Computed values

When Sn6SiS6O2 in Imm2 is calculated with r²SCAN+rVV10 (remark: doubtful: the cell and its end members may not have kept one structure), the ΔH_mix relative to Sn6SiO8 (F-43m) and Sn6SiS8 (F-43m) is -15.72 meV/atom.